Computed values

Formula, Symmetry, Case, Method, Remark, Result
Au4Ca3, R-3, "Ag replacing Au (AgAu) (site 1 of 3), 1 in 16", hybrid DFT (HSE06), -, energy of substitution 0.8 eV
Cr2CoO4, I4_1/amd, "Cu replacing Co (CuCo), 1 in 4", DFT (r2SCAN), -, energy of substitution 1.4 eV
Ti2InN, P63/mmc, "Mg substituting for Ti, 1 in 16", hybrid DFT (HSE06), -, energy of substitution 1.5 eV
Co4Ir3, R3m, "Ru replacing Co (RuCo) (site 3 of 4), 25% Ru", DFT (r2SCAN), -, density of states within about 0.4 eV of the Fermi energy 1.044 states/eV per atom; spin polarization P close to the Fermi level -26.41 %; net magnetic moment of the simulation cell (spin only) 6.005 μ_B; largest on-site spin moment 1.944 μ_B
Cr2O3, Immm, "(0 1 0) surface plane, 5.8 Å film", PBEsol+U, not the ground state, largest on-site spin moment 2.951 μ_B
InCaClBr2, Cmcm, -, hybrid DFT (HSE06), -, cell length a 4.284 Å; unit-cell edge length b 14.56 Å; lattice constant c 10.35 Å; D_calc 3.601 g/cm3; mean nearest-neighbour distance 2.894 Å; shortest interatomic distance 2.756 Å
Pt2Ag3, R-3m, "Cd substituting for Ag (next to 6 Ag and 6 Pt), 1 in 21", r2SCAN+SOC, -, density of states within about 0.4 eV of the Fermi energy 0.381 states/eV per atom
TlAgLi2Cl6, R3, "In replacing Tl (InTl), 1 in 4", hybrid DFT (HSE06), -, theoretical E_LUMO − E_HOMO 2.680 eV
CrBr2, P42/mnm, -, r2SCAN+rVV10, -, largest on-site spin moment 3.721 μ_B
2H epsilon-GaSe, -, "Na replacing Ga (NaGa) (site 1 of 2), 1 in 16", DFT (PBEsol), doubtful: it includes the strain energy of another functional's geometry, energy of substitution 0.9 eV
Al5NiSc3, P-62m, "(10-10) surface plane, 11.6 Å film", DFT-LDA, -, density of states within about 0.2 eV of the Fermi energy 0.690 states/eV per atom
AlAg6, R-3, "(0001) surface plane, 4.7 Å film", HISS, doubtful: it includes the strain energy of another functional's geometry, γ_surf 0.8 J m⁻²